Calculated properties

Calculations on soluble anhydrite (calcium sulfate) (space group #181) with r2SCAN yield an average Bader volume per Ca atom of 12.0 Å³, an average Bader volume per S atom of 3.5 Å³ and an average Bader volume per O atom of 15.9 Å³.

With r2SCAN, we obtain for cubic La₄Rh₇Bi₆ (space group #229) an average Bader volume per La atom of 21.1 Å³, an average Bader volume per Rh atom of 21.0 Å³ and an average Bader volume per Bi atom of 25.5 Å³.

Calculations on orthorhombic Hf₆MnIr₅ (space group #71) with r2SCAN yield an average Bader volume per Hf atom of 12.6 Å³, an average Bader volume per Mn atom of 15.5 Å³ and an average Bader volume per Ir atom of 23.1 Å³.

With r²SCAN+rVV10, we obtain for triclinic C₂₀H₂₀Cl₁₄Hg₃N₄ (space group #2) an average Bader volume per N atom of 13.6 Å³, an average Bader volume per H atom of 5.2 Å³, an average Bader volume per Hg atom of 23.6 Å³, an average Bader volume per C atom of 10.3 Å³ and an average Bader volume per Cl atom of 31.2 Å³.

Calculations on rhombohedral Ra₂BiI (space group #166) with r²SCAN+rVV10 yield an average Bader volume per Ra atom of 37.4 Å³, an average Bader volume per Bi atom of 65.6 Å³ and an average Bader volume per I atom of 60.6 Å³.

With r2SCAN, we obtain for Y5Ga2Sb (space group I4/mcm) an average Bader volume per Y atom of 19.6 Å³, an average Bader volume per Ga atom of 33.9 Å³ and an average Bader volume per Sb atom of 43.8 Å³.

With r2SCAN, we obtain for Ba2AgAu4Ge3 (space group P-4m2) an average Bader volume per Ba atom of 25.3 Å³, an average Bader volume per Ag atom of 20.0 Å³, an average Bader volume per Au atom of 25.3 Å³ and an average Bader volume per Ge atom of 19.6 Å³.

With r²SCAN+rVV10, we obtain for monoclinic Cs₂MgCd₂Se₄ (space group #12) an average Bader volume per Cs atom of 36.9 Å³, an average Bader volume per Mg atom of 7.2 Å³, an average Bader volume per Cd atom of 20.2 Å³ and an average Bader volume per Se atom of 37.5 Å³.

With r2SCAN, we obtain for rhombohedral Sc₄Co₃Pt (space group #166) an average Bader volume per Sc atom of 10.6 Å³, an average Bader volume per Co atom of 19.9 Å³ and an average Bader volume per Pt atom of 27.2 Å³.

With r²SCAN+rVV10, we obtain for orthorhombic Rb₈Bi₂Se (space group #71) an average Bader volume per Rb atom of 33.6 Å³, an average Bader volume per Bi atom of 76.3 Å³ and an average Bader volume per Se atom of 58.8 Å³.

Calculations on Cs2SrU3Se8 (space group R3m) with r²SCAN+rVV10 yield an average Bader volume per Cs atom of 40.3 Å³, an average Bader volume per Sr atom of 19.2 Å³, an average Bader volume per U atom of 21.2 Å³ and an average Bader volume per Se atom of 39.9 Å³.

Calculations on triclinic NaAg₂NiCl₆ (space group #1) with r²SCAN+U yield an average Bader volume per Na atom of 9.3 Å³, an average Bader volume per Ag atom of 18.1 Å³, an average Bader volume per Ni atom of 10.4 Å³ and an average Bader volume per Cl atom of 27.9 Å³.